| Crystal | Space group | Method | Result | experiment |
|---|---|---|---|---|
| Ag6GeO4(SO4) | I41/amd, #141 | HSE06 | theoretical minimum direct band gap 0.88 eV; theoretical electronic band gap E_g with SOC included 0.87 eV; theoretical density 6.27 g/cm^3; E_hull (compound itself excluded from the hull) -2 meV atom⁻¹ | - |
| Si2SeS3 | I41/acd, #142 | HSE06 | theoretical minimum direct band gap 3.52 eV; theoretical electronic band gap E_g with SOC included 3.49 eV | - |
| NaInGeSe4 | I222 | HSE06 | theoretical minimum direct band gap 2.21 eV; theoretical electronic band gap E_g with SOC included 2.21 eV | - |
| KNaAg4V2O8 | P-1, #2 | HSE06 | theoretical minimum direct band gap 3.28 eV | - |
| LuAuO2 | R-3m, #166 | HSE06 | theoretical minimum direct band gap 3.52 eV | - |
| RbNa2Th6Mg8P8N6H | R3m, #160 | HSE06 | theoretical minimum direct band gap 0.93 eV | - |
| LiLa2FeO6 | R-3, #148 | r2SCAN+U | theoretical minimum direct band gap 1.88 eV | - |
| InI | Pnma, #62 | HSE06+D3 | theoretical minimum direct band gap 1.69 eV; theoretical electronic band gap E_g with SOC included 1.48 eV; theoretical density 5.84 g/cm^3 | InI (phase not stated): density = 5.32 g/cm³ (orthorhombic) |
| Ti3GeO8 | C222, #21 | HSE06 | theoretical minimum direct band gap 3.97 eV; theoretical electronic band gap E_g with SOC included 3.96 eV | - |
| hexagonal Bi2Ge2Te5 | P-3m1 | HSE06 | theoretical minimum direct band gap 1.03 eV | - |
| Sn3WSe5 | Pc, #7 | HSE06+D3 | theoretical minimum direct band gap 1.16 eV; theoretical electronic band gap E_g with SOC included 0.95 eV; theoretical density 7.31 g/cm^3; E_hull (compound itself excluded from the hull) 41 meV atom⁻¹ | - |
| ZnAu2SiSe4 | I-4 | HSE06 | theoretical minimum direct band gap 0.84 eV; theoretical electronic band gap E_g with SOC included 0.78 eV | - |
| CaMg2Mn2(CN2)5 | C2/m, #12 | HSE06 | theoretical minimum direct band gap 4.14 eV | - |
| Ba4VN4 | P-1 | HSE06 | theoretical minimum direct band gap 0.46 eV; theoretical electronic band gap E_g with SOC included 0.37 eV | - |
| Li3MgGa4O7N | Cm, #8 | r2SCAN+rVV10 | theoretical minimum direct band gap 3.21 eV | - |
| K5CuSb2 | R-3m, #166 | HSE06 | theoretical minimum direct band gap 1.66 eV; theoretical electronic band gap E_g with SOC included 1.34 eV | - |
| Cs2Mg2(SO4)3 | P213 | HSE06 | theoretical minimum direct band gap 7.91 eV | - |
| Mg3CrN4 | P-43m, #215 | r2SCAN+rVV10 | theoretical minimum direct band gap 2.09 eV | - |
| CaFe2WSb(PO4)6 | P1, #1 | r2SCAN+U | theoretical minimum direct band gap 1.60 eV; theoretical electronic band gap E_g with SOC included 1.60 eV | - |
| LuMg2AuO4 | P-3m1, #164 | HSEsol | theoretical minimum direct band gap 3.31 eV; theoretical electronic band gap E_g with SOC included 3.05 eV; theoretical density 7.55 g/cm^3; E_hull (compound itself excluded from the hull) 78 meV atom⁻¹ | - |
| BaBeO2 | Cmce, #64 | HSE06 | theoretical minimum direct band gap 5.66 eV; theoretical electronic band gap E_g with SOC included 5.53 eV | - |
| pyrochlore Gd2Hf2O7 | - | HSE06 | theoretical minimum direct band gap 5.04 eV | - |
| Ga2Se5 | C2, #5 | HSE06 | theoretical minimum direct band gap 2.43 eV; theoretical electronic band gap E_g with SOC included 2.09 eV | - |
| WO3 | P63cm, #185 | PBE0 | theoretical minimum direct band gap 4.23 eV; theoretical density 6.41 g/cm^3; E_hull (compound itself excluded from the hull) 9 meV atom⁻¹ | WO3 (P21/c): smallest direct gap = 3.5 eV (direct optical gap, photoelectrochemical); WO3 (monoclinic, P21/c): density = 7.2 g/cm³ |